Computed values

According to B3LYP-D4/C-PCM, the second intermediate in the aqueous cleavage of the Si-N bond of Si(NHSiH3)2(NH2)-NHSiH3 (a cluster model of silicon nitride) by HF with H3PO4 (3 further explicit waters, etchant at 1 mol/L, its parts already together, associative path; at this point: adduct) has a length of the Si–N bond to the leaving group of 1.856 angstrom, a length of the new Si-F bond of 1.728 angstrom and an angle subtended at the central atom by the added group and the leaving group of 89 °.
At the B3LYP-D4/C-PCM level, the first transition state in the aqueous cleavage of the Si-N bond of Si(OH)2F-NHSiH3 (a cluster model of silicon nitride) by two HF (3 further explicit waters, etchant at 1 mol/L, its parts already together, associative path; at this point: Si-F forms) shows a length of the Si–N bond to the leaving group of 1.818 angstrom, an abs(ν_imag) of 132 cm-1, an incipient Si–F bond length of 2.340 angstrom and an angle θ between the incipient bond and the bond to the leaving group (LG) of 76 °.